Relaxed structures from a DFT study of an O dangling bond (backed by one Ge) near the interface of GeO2 on Ge(110)

They can include metastable forms and reference structures, such as a clean host or a free molecule. Learned potentials proposed many of the starting structures, and made any amorphous part.

A periodic cell (Ge127H3O71, charge +1), relaxed in HSE06:
201
Lattice="11.3532 0 0 0 12.0419 0 -0.2367 0.3268 27.2834" pbc="T T T"
Ge 2.748 2.147 0.688
Ge 2.606 6.2 0.726
Ge 8.488 6.174 0.692
Ge 2.646 10.116 0.819
Ge 8.366 10.141 0.822
Ge 1.312 0.169 0.853
Ge 7.251 4.036 0.852
Ge 1.295 4.117 0.879
Ge 7.058 0.148 0.954
Ge 8.612 1.993 0.999
Ge 7.037 8.125 1.046
Ge 1.176 8.175 0.999
Ge 4.225 2.118 2.709
Ge 4.199 6.093 2.707
Ge 5.693 4.102 2.794
Ge 9.849 6.1 2.807
Ge 4.144 10.096 2.839
Ge 11.317 0.038 2.917
Ge 5.559 0.066 2.877
Ge 11.309 4.117 2.939
Ge 9.787 10.135 2.851
Ge 9.965 2.075 2.993
Ge 5.598 8.097 2.997
Ge 11.204 8.133 3.006
Ge 2.784 2.061 4.761
Ge 2.799 6.061 4.787
Ge 8.431 6.062 4.849
Ge 8.427 2.049 4.902
Ge 1.377 4.07 4.911
Ge 7.009 4.062 4.869
Ge 1.36 8.06 4.904
Ge 2.78 10.062 4.888
Ge 8.41 10.099 4.885
Ge 1.386 12.069 4.893
Ge 6.979 12.091 4.903
Ge 7.013 8.069 4.984
Ge 4.153 2.022 6.823
Ge 4.178 6.033 6.842
Ge 9.854 2.013 6.9
Ge 5.579 4.02 6.862
Ge 11.281 4.023 6.905
Ge 9.855 6.026 6.876
Ge 11.275 8.034 6.872
Ge 4.184 10.038 6.913
Ge 9.857 10.049 6.872
Ge 5.577 12.065 6.928
Ge 11.286 12.057 6.88
Ge 5.597 8.031 6.982
Ge 2.753 1.992 8.86
Ge 8.421 1.987 8.894
Ge 1.314 3.997 8.935
Ge 6.998 3.98 8.86
Ge 2.755 5.993 8.861
Ge 8.415 5.973 8.895
Ge 1.333 7.995 8.855
Ge 2.749 10.017 8.919
Ge 8.42 10.017 8.882
Ge 1.328 12.026 8.899
Ge 7.005 12.019 8.944
Ge 7.021 7.995 8.981
Ge 4.217 1.949 10.846
Ge 11.152 7.93 10.75
Ge 9.799 1.965 10.915
Ge 5.629 3.964 10.887
Ge 4.184 5.942 10.874
Ge 4.211 9.975 10.92
Ge 9.825 9.979 10.882
Ge 11.219 12.012 10.875
Ge 11.239 3.959 10.959
Ge 9.748 5.943 10.965
Ge 5.591 7.957 11.002
Ge 5.631 11.979 11.009
Ge 1.295 7.884 12.621
Ge 2.824 1.877 12.841
Ge 2.594 9.925 12.757
Ge 1.31 11.989 12.841
Ge 8.4 1.932 12.942
Ge 1.36 3.882 12.938
Ge 2.736 5.914 12.851
Ge 8.479 9.914 12.938
Ge 6.972 3.944 12.953
Ge 8.367 6.017 13.07
Ge 6.917 8.037 13.098
Ge 7.055 11.904 13.066
Ge 0.103 8.022 14.693
Ge -0.121 11.94 14.819
Ge 4.183 1.705 14.904
Ge 9.862 1.899 14.9
Ge 5.481 3.834 14.919
Ge -0.12 3.922 14.912
Ge 4.147 5.887 14.874
Ge 9.933 9.914 14.905
Ge 10.003 6.036 14.979
Ge 3.287 9.41 15.047
Ge 5.365 7.971 15.127
Ge 5.978 12.03 15.371
O 1.718 8.278 15.789
O 3.36 10.859 16.037
O 2.829 1.615 16.062
O 6.708 4.141 16.162
H 9.128 9.83 16.203
O 6.878 1.122 16.367
O 0.804 4.073 16.42
O 3.196 5.966 16.397
O 6.146 10.558 16.367
O 0.73 11.706 16.383
O 9.212 6.376 16.529
O 5.932 7.956 16.819
Ge 2.365 12.13 16.755
Ge 8.527 1.427 16.864
Ge 2.352 7.253 17.174
Ge 6.173 9.443 17.734
O -0.147 1.936 17.859
Ge 6.954 3.844 17.858
O 9.175 12.185 17.911
O 8.28 2.733 18.003
Ge 0.229 3.622 18.001
O 3.129 8.563 17.987
Ge 9.188 5.901 18.207
O 2.763 0.224 18.424
O 1.348 6.479 18.353
O 7.572 5.323 18.541
O 7.735 9.331 18.504
O 5.497 3.268 18.626
O 10.346 4.678 18.602
Ge 10.455 0.755 18.931
O 1.541 3.751 19.123
O 5.146 9.727 19.138
O 9.453 7.272 19.256
O 3.83 5.393 19.364
O 0.205 11.549 19.423
Ge 2.089 5.344 19.514
Ge 3.587 9.087 19.606
Ge 8.181 8.31 19.857
Ge 1.881 11.788 19.854
Ge 4.795 4.08 20.004
O 9.996 1.682 20.301
O 2.545 10.266 20.331
O 6.827 7.349 20.396
O 3.453 7.84 20.82
O 6.167 4.556 20.949
O 3.679 3.222 21.007
O 2.002 0.94 21.099
O 1.563 5.794 21.089
O 8.675 9.234 21.255
O 7.542 0.848 21.376
O 4.717 0.677 21.623
Ge 6.69 6.08 21.576
Ge 9.02 1.696 21.718
Ge 3.362 1.734 21.845
Ge 2.188 7.213 21.878
O 8.728 3.357 22.029
O 0.825 8.275 22.085
O 6.242 10.531 22.192
Ge 6.232 12.275 22.343
O 8.129 5.88 22.556
O 5.365 6.603 22.588
Ge 7.696 9.669 22.651
O 9.971 1.111 23.043
O 0.069 10.713 23.102
Ge 8.636 4.416 23.388
O 2.721 6.626 23.437
O 2.902 1.995 23.499
Ge 0.353 9.071 23.558
O 8.562 10.822 23.593
O 7.252 8.364 23.692
Ge 10.088 11.604 23.79
O 6.364 0.838 23.975
Ge 5.786 7.481 24.018
O 10.185 4.608 24.164
O 10.238 8.441 24.318
O 4.538 4.038 24.364
O 7.415 3.89 24.519
O 4.492 8.52 24.573
O 1.625 8.815 24.748
Ge 3.063 3.191 24.767
O 1.734 4.332 24.773
Ge 2.059 7.107 24.971
H 3.975 12.324 25.02
O 0.176 2.223 25.206
Ge 0.058 3.98 25.238
Ge 5.96 4.583 25.201
O 6.163 6.313 25.244
Ge 5.444 12.254 25.345
O 0.459 6.455 25.417
O 10.381 11.728 25.49
O 5.996 10.599 25.636
Ge 10.47 7.54 25.809
Ge 4.768 9.431 26.047
O 3.219 2.398 26.32
O 3.073 6.754 26.345
Ge 10.824 1.128 26.388
O 9.089 6.663 26.386
O 3.392 10.334 26.612
O 5.889 1.026 26.816
O 9.33 1.938 26.833
O 5.792 4.129 26.863
O 11.109 4.342 26.933
H 9.022 10.432 26.874
O 10.963 8.62 27.087
O 5.385 8.349 27.239

A periodic cell (Ge127H3O71, net moment 1 μB), relaxed in HSE06:
201
Lattice="11.3532 0 0 0 12.0419 0 -0.2367 0.3268 27.2834" pbc="T T T"
Ge 2.766 2.103 0.688
Ge 8.466 6.129 0.745
Ge 2.61 6.168 0.762
Ge 2.652 10.075 0.806
Ge 8.386 10.115 0.804
Ge 1.326 0.13 0.852
Ge 7.072 0.12 0.922
Ge 7.246 3.988 0.874
Ge 1.317 4.073 0.886
Ge 8.638 1.954 0.964
Ge 1.181 8.138 1.042
Ge 7.045 8.106 1.04
Ge 4.238 2.115 2.703
Ge 4.219 6.099 2.715
Ge 5.574 0.067 2.838
Ge 5.7 4.097 2.809
Ge 9.863 6.101 2.823
Ge 4.154 10.099 2.813
Ge 9.802 10.139 2.837
Ge -0.02 0.04 2.911
Ge -0.026 4.121 2.934
Ge 9.984 2.081 2.961
Ge 5.612 8.11 2.99
Ge 11.211 8.138 3.042
Ge 2.802 2.094 4.749
Ge 7.002 0.083 4.846
Ge 2.823 6.097 4.789
Ge 1.404 0.061 4.884
Ge 8.446 2.083 4.868
Ge 1.401 4.106 4.897
Ge 7.028 4.095 4.87
Ge 8.446 6.096 4.851
Ge 1.379 8.094 4.934
Ge 2.796 10.095 4.862
Ge 8.43 10.133 4.864
Ge 7.034 8.107 4.969
Ge 4.184 2.088 6.799
Ge 4.21 6.105 6.835
Ge 9.877 10.111 6.85
Ge 5.606 0.088 6.854
Ge 9.879 2.085 6.86
Ge -0.052 4.095 6.878
Ge 5.612 4.089 6.864
Ge 9.875 6.093 6.867
Ge -0.06 8.098 6.906
Ge 4.212 10.103 6.866
Ge -0.053 12.12 6.864
Ge 5.629 8.102 6.967
Ge 2.758 2.088 8.811
Ge 2.784 6.103 8.844
Ge 7.047 12.119 8.836
Ge 8.465 2.086 8.857
Ge 1.355 4.107 8.885
Ge 7.041 4.086 8.861
Ge 8.464 6.089 8.893
Ge 1.351 8.092 8.901
Ge 2.767 10.105 8.859
Ge 8.456 10.105 8.859
Ge 1.349 12.115 8.876
Ge 7.049 8.088 8.969
Ge 4.199 2.081 10.794
Ge 5.61 4.086 10.846
Ge 4.233 10.087 10.838
Ge 5.614 12.116 10.816
Ge 9.889 2.117 10.851
Ge -0.064 4.12 10.891
Ge 4.194 6.086 10.862
Ge -0.078 8.093 10.893
Ge 9.868 10.093 10.859
Ge -0.079 12.114 10.876
Ge 9.824 6.095 10.951
Ge 5.63 8.082 10.992
Ge 7.137 12.126 12.723
Ge 2.764 2.065 12.774
Ge 8.453 2.125 12.822
Ge 2.821 10.089 12.817
Ge 1.404 12.07 12.832
Ge 1.34 4.059 12.898
Ge 6.927 4.083 12.906
Ge 2.752 6.082 12.854
Ge 1.388 8.106 12.868
Ge 8.462 10.068 12.861
Ge 8.363 6.088 12.981
Ge 6.977 8.12 13.087
Ge 5.913 0.356 14.771
Ge 9.865 1.946 14.81
Ge 4.151 2.04 14.771
Ge -0.066 8.065 14.831
Ge 9.867 10.038 14.844
Ge -0.078 12.004 14.764
Ge 11.195 3.997 14.863
Ge 5.419 4.138 14.894
Ge 9.9 6.063 14.911
Ge 4.08 6.216 14.916
Ge 5.531 8.154 15.19
Ge 4.868 10.452 15.692
O 3.144 10.829 15.827
O 3.021 1.681 16.104
O 6.69 4.075 16.127
H 8.979 10.062 16.091
O 6.952 0.727 16.158
O 2.981 6.23 16.31
O 0.754 11.925 16.335
O 0.812 4.092 16.35
O 0.8 8.138 16.383
O 9.127 6.31 16.498
Ge 8.491 1.314 16.711
Ge 2.432 12.183 16.686
O 6.157 7.879 16.87
Ge 2.031 7.318 17.275
O 5.533 10.559 17.338
O 11.185 1.934 17.787
Ge 6.942 3.765 17.819
O 9.219 12.123 17.771
O 8.167 2.552 17.908
Ge 0.27 3.597 17.93
O 2.95 8.582 18.042
Ge 6.086 9.122 18.137
Ge 9.191 5.83 18.17
O 2.773 12.198 18.384
O 10.335 4.585 18.531
O 7.6 5.2 18.548
O 5.495 3.202 18.614
O 1.347 6.366 18.558
Ge 10.448 0.731 18.827
O 7.699 9.246 18.787
O 1.601 3.631 19.035
O 9.528 7.167 19.249
O 0.187 11.529 19.368
O 3.866 5.293 19.46
Ge 2.127 5.186 19.591
O 5.111 8.986 19.582
Ge 3.391 8.871 19.714
Ge 1.871 11.713 19.793
Ge 4.83 3.956 20.035
Ge 8.295 8.146 20
O 9.929 1.634 20.206
O 2.518 10.215 20.379
O 6.979 7.107 20.454
O 3.104 7.616 20.872
O 3.704 3.077 21.006
O 6.189 4.378 21.027
O 1.991 0.845 21.069
O 1.519 5.415 21.202
O 7.541 0.737 21.35
O 8.775 9.021 21.435
O 4.701 0.517 21.647
Ge 9.026 1.583 21.666
Ge 6.706 5.906 21.65
Ge 3.355 1.597 21.836
Ge 1.959 6.91 21.965
O 8.72 3.218 22.099
O 0.545 7.9 22.183
O 6.29 10.407 22.194
Ge 6.245 12.151 22.324
O 5.353 6.517 22.579
O 8.094 5.73 22.701
Ge 7.716 9.548 22.738
O 10.027 0.964 22.943
O 0.014 10.528 23.035
O 2.884 1.892 23.489
Ge 8.634 4.256 23.473
O 2.659 6.483 23.505
Ge 0.241 8.903 23.568
O 8.549 10.743 23.663
O 7.218 8.274 23.793
Ge 10.103 11.492 23.758
O 6.382 0.745 23.945
Ge 5.75 7.37 24.029
O 10.195 4.508 24.204
O 4.56 3.899 24.366
O 10.149 8.368 24.425
O 7.434 3.748 24.639
O 4.457 8.418 24.578
O 1.57 8.732 24.713
Ge 3.063 3.083 24.756
O 1.75 4.243 24.808
Ge 2.033 7.05 25.017
H 3.983 12.268 25.003
O 0.19 2.132 25.182
Ge 5.952 4.464 25.24
O 6.12 6.195 25.25
Ge 0.076 3.883 25.26
Ge 5.455 12.186 25.315
O 10.457 11.641 25.446
O 0.443 6.385 25.484
O 5.979 10.525 25.613
Ge 10.446 7.453 25.887
Ge 4.756 9.356 26.03
O 3.221 2.305 26.319
Ge 10.847 1.04 26.369
O 9.078 6.555 26.447
O 3.066 6.746 26.384
O 3.374 10.257 26.587
O 5.921 0.979 26.767
O 9.34 1.842 26.798
H 9.034 10.404 26.849
O 5.754 4.073 26.915
O -0.229 4.235 26.955
O 5.403 8.294 27.225
O 10.943 8.544 27.154

A periodic cell (Ge127H3O71, charge -1), relaxed in HSE06:
201
Lattice="11.3532 0 0 0 12.0419 0 -0.2367 0.3268 27.2834" pbc="T T T"
Ge 2.766 2.135 0.685
Ge 2.619 6.195 0.745
Ge 8.498 6.158 0.705
Ge 1.323 0.162 0.842
Ge 2.655 10.106 0.812
Ge 8.385 10.139 0.813
Ge 7.26 4.018 0.857
Ge 1.315 4.105 0.879
Ge 7.072 0.144 0.953
Ge 8.64 1.978 0.975
Ge 7.058 8.119 1.045
Ge 1.183 8.165 1.014
Ge 4.239 2.126 2.705
Ge 4.215 6.104 2.712
Ge 5.709 4.109 2.801
Ge 9.864 6.106 2.813
Ge 4.156 10.104 2.823
Ge 9.802 10.145 2.843
Ge -0.018 0.047 2.909
Ge 5.574 0.074 2.87
Ge -0.023 4.126 2.936
Ge 9.983 2.086 2.974
Ge 5.617 8.109 2.992
Ge 11.216 8.142 3.024
Ge 2.806 2.087 4.758
Ge 2.819 6.087 4.79
Ge 6.996 0.073 4.891
Ge 8.442 2.075 4.884
Ge 1.396 4.095 4.91
Ge 7.022 4.087 4.876
Ge 8.448 6.086 4.853
Ge 1.373 8.084 4.93
Ge 2.797 10.085 4.87
Ge 8.428 10.124 4.874
Ge 1.404 12.096 4.886
Ge 7.03 8.094 4.977
Ge 4.177 2.063 6.818
Ge 4.198 6.076 6.841
Ge 9.868 2.057 6.881
Ge -0.056 4.065 6.901
Ge 5.607 4.066 6.878
Ge 9.869 6.066 6.88
Ge 11.289 8.072 6.911
Ge 4.204 10.078 6.882
Ge 9.872 10.088 6.861
Ge -0.056 12.098 6.87
Ge 5.602 12.104 6.915
Ge 5.622 8.073 6.974
Ge 2.758 2.043 8.838
Ge 8.45 2.045 8.882
Ge 7.03 4.047 8.884
Ge 1.337 4.055 8.924
Ge 8.46 6.044 8.915
Ge 2.769 6.053 8.851
Ge 1.34 8.049 8.913
Ge 2.757 10.067 8.867
Ge 8.449 10.07 8.871
Ge 1.336 12.078 8.886
Ge 7.032 12.078 8.926
Ge 7.045 8.05 8.973
Ge 4.207 2.01 10.819
Ge 4.215 10.044 10.837
Ge 9.836 2.047 10.897
Ge 5.61 4.023 10.882
Ge 4.194 6.027 10.854
Ge 11.254 8.034 10.906
Ge 9.852 10.039 10.87
Ge 11.244 12.071 10.88
Ge -0.078 4.038 10.952
Ge 9.812 6.03 10.989
Ge 5.61 8.034 10.979
Ge 5.632 12.048 10.961
Ge 2.836 1.986 12.835
Ge 2.759 6.042 12.84
Ge 2.783 10.057 12.793
Ge 1.387 12.046 12.813
Ge 8.399 2.006 12.879
Ge 1.393 3.994 12.932
Ge 1.372 8.05 12.859
Ge 8.425 10.006 12.854
Ge 6.91 3.989 12.967
Ge 8.318 6.024 13.009
Ge 7.037 12.014 13.015
Ge 6.93 8.066 13.079
Ge -0.096 11.94 14.75
Ge 9.915 1.911 14.785
Ge -0.067 8.015 14.837
Ge 9.853 9.975 14.817
Ge 4.19 10.256 14.785
Ge 4.237 1.763 14.866
Ge 5.363 3.974 14.939
Ge 11.223 3.967 14.882
Ge 9.889 6.014 14.92
Ge 4.098 6.081 14.889
Ge 5.381 8.142 15.101
Ge 5.908 11.959 15.278
O 6.907 1.229 16.038
O 2.857 1.562 16.001
H 8.988 10.029 16.08
O 6.548 4.313 16.219
O 2.922 6.115 16.231
O 3.102 10.632 16.157
O 0.746 4.124 16.424
O 0.826 8.107 16.376
O 0.662 11.835 16.362
O 9.133 6.228 16.524
Ge 8.514 1.411 16.683
Ge 2.345 12.098 16.713
O 6.073 8.142 16.754
O 6.186 10.959 16.834
Ge 2.06 7.243 17.225
O 11.166 1.946 17.819
O 8.326 2.763 17.791
Ge 6.959 3.82 17.821
Ge 6.177 9.544 17.822
O 9.113 12.193 17.799
Ge 0.217 3.617 18.003
O 3.089 8.415 17.974
Ge 9.179 5.84 18.217
O 2.662 0.261 18.409
O 1.363 6.346 18.541
O 7.584 5.237 18.63
O 5.613 3.111 18.689
O 10.356 4.657 18.677
O 7.711 9.372 18.662
Ge 10.379 0.758 18.834
O 1.551 3.629 19.118
O 9.438 7.236 19.239
O 5.082 9.623 19.212
O 3.902 5.229 19.364
O 0.095 11.557 19.419
Ge 2.165 5.185 19.567
Ge 3.498 8.997 19.56
Ge 1.792 11.73 19.798
Ge 8.18 8.25 19.894
Ge 4.861 3.93 20.026
O 9.865 1.688 20.198
O 2.405 10.172 20.237
O 6.834 7.267 20.421
O 3.408 7.784 20.831
O 3.721 3.056 20.99
O 6.163 4.449 21.05
O 1.966 0.809 21.12
O 1.72 5.564 21.198
O 8.713 9.089 21.345
O 7.508 0.787 21.382
Ge 6.688 6.003 21.591
O 4.673 0.502 21.696
Ge 9.001 1.63 21.676
Ge 3.336 1.596 21.84
Ge 2.209 7.079 21.891
O 8.72 3.273 22.085
O 0.779 8.064 22.099
O 6.278 10.435 22.235
Ge 6.23 12.177 22.36
O 8.119 5.817 22.594
O 5.375 6.564 22.602
Ge 7.731 9.58 22.707
O 10.024 1.007 22.933
O 0.066 10.596 23.031
Ge 8.637 4.358 23.417
O 2.88 1.929 23.491
O 2.77 6.587 23.479
Ge 0.339 8.962 23.517
O 8.587 10.762 23.63
Ge 10.128 11.532 23.74
O 7.265 8.312 23.789
O 6.385 0.781 23.978
Ge 5.785 7.431 24.037
O 10.192 4.589 24.175
O 10.23 8.375 24.324
O 4.56 3.951 24.358
O 7.437 3.847 24.581
O 4.5 8.491 24.579
Ge 3.064 3.131 24.744
O 1.612 8.779 24.722
O 1.754 4.295 24.767
Ge 2.079 7.089 24.985
H 3.988 12.297 25.025
O 0.171 2.202 25.167
Ge 0.076 3.958 25.232
Ge 5.956 4.525 25.219
O 6.127 6.256 25.267
Ge 5.457 12.227 25.35
O 0.483 6.418 25.437
O 10.464 11.694 25.431
O 6.004 10.575 25.658
Ge 10.485 7.497 25.822
Ge 4.777 9.401 26.05
O 3.213 2.355 26.308
Ge 10.848 1.095 26.353
O 9.105 6.62 26.399
O 3.087 6.762 26.368
O 3.389 10.296 26.597
O 5.903 1.016 26.81
O 9.335 1.873 26.802
O 5.78 4.094 26.887
O -0.224 4.296 26.932
H 9.03 10.436 26.855
O 10.972 8.588 27.093
O 5.406 8.323 27.238

A periodic cell (Ge127H3O71, charge -1), relaxed in HSE06:
201
Lattice="11.3532 0 0 0 12.0419 0 -0.2367 0.3268 27.2834" pbc="T T T"
Ge 2.766 2.106 0.696
Ge 8.467 6.128 0.747
Ge 2.612 6.169 0.761
Ge 2.651 10.075 0.803
Ge 8.386 10.115 0.805
Ge 1.325 0.132 0.853
Ge 7.073 0.121 0.926
Ge 7.246 3.987 0.883
Ge 1.316 4.075 0.892
Ge 8.642 1.953 0.962
Ge 1.181 8.138 1.038
Ge 7.043 8.105 1.04
Ge 4.237 2.115 2.71
Ge 4.217 6.098 2.717
Ge 5.574 0.066 2.839
Ge 5.699 4.097 2.815
Ge 9.861 6.1 2.825
Ge 4.153 10.098 2.807
Ge 9.801 10.137 2.839
Ge -0.021 0.039 2.913
Ge -0.025 4.122 2.938
Ge 9.984 2.081 2.961
Ge 5.612 8.109 2.989
Ge 11.213 8.136 3.04
Ge 7 0.082 4.848
Ge 2.802 2.093 4.756
Ge 2.824 6.095 4.793
Ge 1.403 0.059 4.886
Ge 8.444 2.083 4.868
Ge 1.401 4.105 4.902
Ge 7.025 4.095 4.876
Ge 8.445 6.095 4.854
Ge 1.379 8.092 4.935
Ge 2.799 10.094 4.855
Ge 8.429 10.132 4.866
Ge 7.032 8.106 4.97
Ge 4.182 2.086 6.808
Ge 4.209 6.102 6.843
Ge 5.604 0.084 6.855
Ge 9.878 2.083 6.859
Ge -0.052 4.094 6.883
Ge 5.614 4.087 6.874
Ge 9.874 6.092 6.869
Ge -0.06 8.095 6.91
Ge 4.207 10.101 6.86
Ge 9.877 10.11 6.852
Ge -0.053 12.121 6.868
Ge 5.627 8.102 6.967
Ge 2.756 2.081 8.822
Ge 2.774 10.102 8.849
Ge 7.043 12.117 8.839
Ge 8.471 2.078 8.863
Ge 1.354 4.105 8.892
Ge 7.05 4.084 8.868
Ge 2.78 6.105 8.851
Ge 8.466 6.094 8.9
Ge 1.348 8.097 8.904
Ge 8.455 10.105 8.86
Ge 1.346 12.104 8.877
Ge 7.046 8.09 8.97
Ge 4.204 2.068 10.803
Ge 5.604 4.083 10.843
Ge 5.587 12.073 10.801
Ge 9.907 2.094 10.852
Ge -0.074 4.12 10.897
Ge 4.2 6.091 10.866
Ge -0.054 8.105 10.919
Ge 4.144 10.082 10.869
Ge 9.873 10.092 10.854
Ge -0.045 12.095 10.907
Ge 9.835 6.114 10.956
Ge 5.604 8.114 10.971
Ge 7.117 12.11 12.709
Ge 2.732 2.036 12.76
Ge 8.442 2.109 12.802
Ge 2.728 6.116 12.838
Ge 1.471 8.218 12.847
Ge 1.502 11.948 12.816
Ge 1.35 4.063 12.89
Ge 6.935 4.085 12.895
Ge 8.463 10.066 12.858
Ge 8.349 6.107 12.974
Ge 6.946 8.137 13.078
Ge 3.12 10.079 13.094
Ge 4.143 2.041 14.739
Ge -0.027 11.991 14.721
Ge 5.887 0.345 14.756
Ge 9.887 1.916 14.762
Ge 11.181 3.995 14.839
Ge -0.026 8.066 14.786
Ge 9.894 10.036 14.83
Ge 5.406 4.145 14.864
Ge 9.909 6.078 14.892
Ge 4.081 6.229 14.888
Ge 5.532 8.165 15.222
Ge 4.84 10.451 15.696
O 3.143 10.814 16.033
O 6.918 0.811 16.13
O 3.042 1.707 16.106
O 6.656 4.138 16.125
H 9.005 10.064 16.079
O 0.783 4.097 16.342
O 2.984 6.203 16.292
O 0.756 11.971 16.326
O 0.802 8.12 16.371
O 9.155 6.309 16.498
Ge 8.492 1.319 16.659
Ge 2.424 12.238 16.726
O 6.167 7.867 16.905
Ge 2.041 7.302 17.249
O 5.604 10.582 17.32
O 11.165 1.94 17.791
O 8.209 2.594 17.834
Ge 6.95 3.774 17.792
O 9.184 12.133 17.758
Ge 0.255 3.601 17.923
O 2.984 8.543 18.026
Ge 6.102 9.144 18.136
Ge 9.198 5.83 18.167
O 2.699 0.305 18.438
O 5.534 3.176 18.623
O 10.35 4.603 18.564
O 7.609 5.197 18.553
O 1.363 6.366 18.552
Ge 10.408 0.74 18.813
O 7.707 9.261 18.818
O 1.599 3.623 19.02
O 9.524 7.163 19.259
O 0.138 11.543 19.392
O 3.878 5.268 19.458
Ge 2.135 5.175 19.571
O 5.111 9.036 19.582
Ge 3.394 8.88 19.69
Ge 1.825 11.733 19.806
Ge 4.84 3.928 20.027
Ge 8.291 8.139 20.008
O 9.882 1.65 20.189
O 2.479 10.213 20.322
O 6.968 7.106 20.461
O 3.123 7.64 20.876
O 3.711 3.031 20.981
O 6.175 4.366 21.047
O 1.958 0.808 21.135
O 1.545 5.412 21.19
O 7.522 0.726 21.355
O 8.779 8.995 21.456
O 4.678 0.476 21.674
Ge 9.008 1.576 21.662
Ge 6.697 5.898 21.65
Ge 3.344 1.574 21.844
Ge 1.976 6.911 21.948
O 8.698 3.204 22.118
O 0.55 7.887 22.172
O 6.293 10.389 22.211
Ge 6.235 12.132 22.333
O 5.353 6.514 22.588
O 8.086 5.724 22.704
Ge 7.723 9.535 22.752
O 10.028 0.95 22.921
O 0.013 10.515 23.026
O 2.889 1.898 23.497
Ge 8.627 4.254 23.481
O 2.661 6.48 23.495
Ge 0.24 8.889 23.555
O 8.554 10.738 23.671
O 7.222 8.27 23.816
Ge 10.109 11.487 23.75
O 6.381 0.74 23.949
Ge 5.751 7.368 24.036
O 10.192 4.506 24.201
O 4.56 3.905 24.373
O 10.148 8.357 24.414
O 4.455 8.418 24.575
O 7.434 3.751 24.656
O 1.566 8.723 24.703
Ge 3.064 3.087 24.763
O 1.751 4.247 24.809
Ge 2.031 7.04 25.008
H 3.982 12.273 25.008
O 0.187 2.139 25.177
Ge 0.076 3.89 25.261
Ge 5.949 4.466 25.252
O 6.116 6.196 25.261
Ge 5.452 12.187 25.32
O 10.472 11.645 25.436
O 0.439 6.377 25.472
O 5.975 10.526 25.615
Ge 10.444 7.449 25.881
Ge 4.751 9.355 26.029
O 3.219 2.308 26.323
Ge 10.851 1.043 26.365
O 9.077 6.553 26.444
O 3.062 6.74 26.377
O 3.365 10.254 26.576
O 5.924 0.982 26.768
O 9.338 1.838 26.791
H 9.028 10.405 26.846
O 5.748 4.073 26.925
O -0.23 4.236 26.956
O 10.948 8.543 27.14
O 5.401 8.294 27.221
